Computed values

orthorhombic Ga2AlNAs2 (space group Imm2, orthorhombic) by PET-MAD-S 1.6 (machine-learned potential) -> E_form -0.4 eV atom⁻¹
Hf2ZrGa3 (space group Cmmm) by r²SCAN+SOC -> cell volume per atom 18 Å3/atom
tetragonal AuNb7 (space group P4/mmm, tetragonal) by DFT (PBEsol) -> cell volume per atom 17 Å3/atom
AgCuCdSiSe4 (space group I-4) by r2SCAN meta-GGA (remark: without LO-TO splitting) -> top zone-centre optical mode 400 cm⁻¹
cubic Ba4TeO3 (space group Pm-3m, cubic) by TPSS (remark: doubtful: it includes the strain energy of another functional's geometry) -> energy relative to the composition-weighted average of BaO and BaTe in their Fm-3m forms 534.8 meV atom⁻¹
orthorhombic CdCuCsS2 (space group Cmme, orthorhombic) by DFT-LDA (remark: doubtful: it includes the strain energy of another functional's geometry) -> E_form -0.8 eV atom⁻¹
herzenbergite (tin monosulfide) by r2SCAN meta-GGA (remark: without LO-TO splitting) -> top zone-centre optical mode 295 cm⁻¹
triclinic ordered Zn1.5Hg0.5WO4 (space group P1, triclinic) by HSE06 hybrid DFT -> calculated minimum direct band gap 2.030 eV
monoclinic ordered InTe0.25Se0.5S0.25 (space group Cm, monoclinic), -4.5% isotropic strain within the (100) plane by rVV10 -> E(ε) − E(0) 29.36 meV atom⁻¹, ⟨σ_∥⟩ (tension positive) -3.575 GPa
GaTa2C MAX phase (space group P6_3/mmc, hexagonal), +2.4% biaxial strain in (0001), no Poisson relaxation by HSE06 hybrid DFT (remark: without LO-TO splitting) -> top zone-centre optical mode 657 cm⁻¹
LaTi2Co2 (space group Fmmm) by r2SCAN meta-GGA -> cell length a 5.926 Å, b-axis length 5.933 Å, c lattice constant 10.02 Å, crystallographic density D_x 6.649 g/cm³, average distance from each atom to its closest neighbor 2.595 Å, mean Co–neighbor distance (5 nearest neighbors) 2.455 Å
InAlPSb (space group R3m) by r2SCAN meta-GGA (remark: without LO-TO splitting) -> top zone-centre optical mode 335 cm⁻¹